Measurements on CoAl (B2, Pm-3m) at ambient pressure find a Young's modulus of 294 GPa. According to PET-OMAD-S (machine-learned potential), B2 cobalt monoaluminide (at a pressure of 12 GPa) has a Voigt–Reuss–Hill shear modulus of 138.6 GPa, an aggregate Young's modulus Y (VRH) of 347.2 GPa, an elastic stiffness constant C11 of 363.5 GPa, an elastic stiffness constant C12 of 169.3 GPa, an elastic stiffness constant C44 of 175.9 GPa and a Poisson's ratio νH in the Hill approximation of 0.253.
At the PBE+D3(BJ) level, NaCl-type strontium monosulfide ((001) biaxial strain, ε = +1.5%) shows a reciprocal of the direction-averaged inverse hole effective mass of 0.541 m₀, a ΔE vs. the undeformed cell of 4.300 meV atom⁻¹ and a mean biaxial stress (tension positive) of 1.851 GPa.
At the PBEsol level, InB3N4 [P-43m] shows a Voigt–Reuss–Hill shear modulus of 150.3 GPa, an aggregate Young's modulus Y (VRH) of 382.0 GPa, an elastic stiffness constant C11 of 457.2 GPa, an elastic stiffness constant C12 of 187.6 GPa and an elastic stiffness constant C44 of 161.7 GPa.
According to PBEsol, Pt₂Ga₃ [P3̄m1] (lattice fixed to that of Ni₂Ga₃) has a N(E) within ~0.2 eV of EF of 0.172 states/eV per atom.